DFT results

When a surface Ta atom (bonded to 10 Ta, and to 2 F of the adsorbate; level with the adsorbate-free surface's top heavy atom) beside reacted ClF3 (split into Cl (on Ta) and 3 × F (on Ta)) on clean Ta(110) surface (coverage 0.81 per nm²) is calculated with RPBE ΔSCF on r²SCAN+rVV10 geometries (remark: its lab check passed, but had no case like this; other products may be lower), the core-level Ta 4f7/2 binding energy (from the Fermi level, calibrated to one measured line) is 22.38 eV and the core-level Ta 4f7/2 binding-energy shift (relative to the substrate's own line) is 0.82 eV. We ran PBEsol ΔSCF on r²SCAN+rVV10 geometries on a surface Ta atom (bonded to 5 N, and to C of the adsorbate; 0.5 Å below the adsorbate-free surface's top heavy atom; one of 2 alike) beside intact adsorbed Ru(EtCp)2 on bare cubic TaN(100), distorted (coverage 0.65 per nm²) (remark: its lab check passed, but had no case like this; the thin slab distorts; the surface is metastable, as it has a lower form; a lower magnetic state wasn't used; partly dissociated, with a bond stretched by over 18%; the slab is probably too thin, so it may be 0.4 eV off; its calibration, in a metal, may not carry over; a bond of the surface opens) and found that its core-level Ta 4f7/2 binding energy (from the Fermi level, calibrated to one measured line) is 23.71 eV.